First-principles data

Cd6ZnS7 in I-4m2, neutral Zn-on-Cd antisite (site 1 of 3), supercell size: 28 atoms, reference: pure elements
functional: optB88-vdW
formation enthalpy: -0.39 eV

PbSn3Te4 in Cmmm, neutral Te-on-Sn antisite (site 2 of 2), supercell size: 32 atoms, reference: pure elements
functional: DFT (PBEsol)
remark: doubtful
formation enthalpy: 1.33 eV

4H-SiC in P63mc, neutral Ag interstitial, 72-atom cell, from the pure elements
functional: DFT (r2SCAN)
formation enthalpy: 11.29 eV

Ru3IrCu2Al6 in P4/mmm, neutral Al vacancy (next to 6 Al and 8 Ru), supercell size: 48 atoms, reference: pure elements
functional: DFT (r2SCAN)
formation enthalpy: 4.92 eV